[PBEsol] AuPbSb [F-43m, No. 216]: K0 = 73 GPa
[PBEsol] Sc3Rh2 [P-3m1]: E_f = -0.74 eV per atom
[r²SCAN] ordered GaP0.25As0.5Sb0.25 [R3m, No. 160]: frequency of the lowest Γ-point optical mode (negative values denote imaginary frequencies) = 44.72 cm^-1, Tr(κL)/3 at room temperature = 23.98 W/mK, κL perpendicular to c at room temperature = 26.77 W/mK, c-axis κ_lat at room temperature = 18.40 W/mK, direction-averaged lattice contribution to the thermal conductivity at room temperature with every element isotopically pure = 24.61 W/mK
[r2SCAN+SOC] ordered Rb0.5K1.5NaSb [P3m1, No. 156]: E_f = -0.58 eV per atom
[PET-OMat-S (machine-learned potential)] In5GaP5As [P3m1, No. 156], -2% biaxial strain in the (11-20) plane: frequency of the lowest Γ-point optical mode (negative values denote imaginary frequencies) = 30.88 cm^-1
[PBEsol] Cu3AsSe3S [R3m, No. 160], at 1 GPa (remark: without LO-TO splitting): ω_max(Γ) = 317 cm^-1
[r²SCAN] Li2SrOsO6 [Fm-3m, No. 225] (remark: doubtful): directional harmonic mean hole mass ⟨1/mh*⟩⁻¹ = 2.855 m_0
[optPBE-vdW] TaNi3Al2 [P4/mmm, No. 123]: frequency of the lowest Γ-point optical mode (negative values denote imaginary frequencies) = 106.9 cm^-1
[LDA] Ti2HgCl4 [C2/m], at 0.5 GPa: mean atomic volume = 21.9 Å³/atom
[r²SCAN] Ba4RhAsBrCl [P2/m, No. 10], +2% uniaxial strain along [010], other dimensions held: calculated bandgap = 1.12 eV
[LAK] CuAg3Si2Se6 [P1], at 0.5 GPa: calculated bandgap = 1.23 eV
[PBEsol] Ti2Ge3C5 [R3m, No. 160]: E_f = 0.18 eV per atom
[LDA] MgPd2Ga [Fm-3m]: K0 = 153 GPa
[SOGGA11] In3P2 [P-3m1]: calculated bandgap = 0.00 eV
[LDA] ordered SrZn0.5Cd1.5SnSi [C2, No. 5] (remark: doubtful: it includes the strain energy of another functional's geometry): E_f = -0.28 eV per atom
[r²SCAN] In4Al3Sb3As4 [R3m]: K0 = 56 GPa
[r2SCAN+D3(BJ)] Cs2NaInBr5Cl [I4mm, No. 107] (remark: doubtful): directional harmonic mean hole mass ⟨1/mh*⟩⁻¹ = 1.240 m_0
[r2SCAN+rVV10] ordered Mg0.4Cd0.6Se0.2Te0.8 [R3m, No. 160], +1.6% biaxial strain in the (10-10) plane: mean atomic volume = 33.2 Å³/atom
[r²SCAN] orthorhombic perovskite LaGaO3: average ε∞ = 4.631, zero-frequency electronic refractive index (directional average) = 2.152
[LDA] Ga6AlP3Sb4 [R3m, No. 160] (remark: doubtful: it includes the strain energy of another functional's geometry): E_f = -0.19 eV per atom
[PBEsol] CdPb2SSe2 [Cmc21] (remark: doubtful): static dielectric constant = 50.1
[PBEsol] CaCu4Bi2 [R-3m, No. 166]: mean atomic volume = 19.0 Å³/atom
[M06-2X] ordered LiMg0.5Hg0.5F3 [R3, No. 146], +3% uniaxial strain along [0001], other dimensions held: calculated bandgap = 8.55 eV
[r²SCAN] MoRu3Al2 [Cmmm]: electron-phonon coupling parameter = 0.293, 300 K electron mean free path = 11.61 nm